Simulation summary

triclinic RbICl (space group P$\bar{1}$, triclinic) | DFT-PBEsol | average ε$_{∞}$: 3.326 | polarization-averaged long-wavelength refractive index: 1.824